Computed values

DFT-PBE predicts that BaCaMoWO<sub>8</sub> (I-4, no. 82) (remark: doubtful: it includes the strain energy of another functional's geometry) has an excess enthalpy over a mechanical mixture of I-4 BaCaW<sub>2</sub>O<sub>8</sub> and I-4 BaCaMo<sub>2</sub>O<sub>8</sub> of -0.389 meV/atom.